Crystal  Space group  System  Theory  Remark  Result
the gas-phase dissociative electron attachment e⁻ + Ir(PF3)4 → Ir(PF3)3 + PF3⁻  -  -  ωB97M-V//ωB97X-D3(BJ)  not checked against measurements  thermochemical threshold Eth(0 K) 2.11 eV
amorphous 1:3:2 indium-gallium-zinc oxide  -  Ga atom (neighbours O at 1.87, 1.88 and 1.89 Å; H at 1.56 Å; nearest metal Ga at 2.97 Å; 1.56 Å from the defect) at an O vacancy holding two H (charge +1; as two H on metals; the missing O was bonded to 1 In, 1 Ga and 2 Zn; nearest metals Ga at 1.7 Å, Zn at 1.9 Å, Zn at 2.3 Å, In at 2.8 Å and Zn at 3.5 Å)  LAK on r²SCAN geometries  a learned potential made the glass; this form is never the stable one in HSE06  s-orbital spin population in the atom's PAW sphere 0.004 electrons; p component of the local spin magnetization in the PAW sphere 0.006 electrons; d-orbital spin population in the atom's PAW sphere 0.002 electrons
hydroxylated SiO2(101) in the α-cristobalite phase with 4.9 single (Q³) silanol sites per nm²  -  reaction O-H* + HfCl4 → O-HfCl3* + HCl, 1.63 nm² surface unit cell  optB88-vdW//r²SCAN+rVV10  not checked against measurements  ΔEr for forming the adsorbed products from the non-interacting reactants -0.85 eV; ΔEr for non-interacting reactants going to non-interacting products -0.50 eV; overall energy change from isolated reactants to isolated products (with annealing of the surface) -0.64 eV; by-product desorption energy 0.35 eV
tetragonal PbTiO3  P4mm  Co on Pb's site  DD-RSH-CAM  a further charge may be stable; this method missed its lab check  most positive stable charge 1 e; q_min (lowest stable charge state) -1 e